Computed values

- monoclinic In$_7$GaAsSb$_7$ in Cm, tellurium on the antimony site (site 1 of 7), 1 in 21: HSE06 (remark: doubtful) substitution energy 0.1 eV
- hexagonal GaTe in P63/mmc, Cd substituting for Te, 1 in 16: HSE06+D3(BJ) (remark: doubtful: it includes the strain energy of another functional's geometry) substitution energy 2.8 eV
- tetragonal Zr$_4$MoIn$_3$ intermetallic in P4/mmm, hafnium on the zirconium site (13-fold site), 1 in 16: PBEsol substitution energy 0.0 eV
- CsLaTe2 in R-3m, Bi substituting for Te, 1 in 14: r²SCAN+D3(BJ)-ATM substitution energy 2.8 eV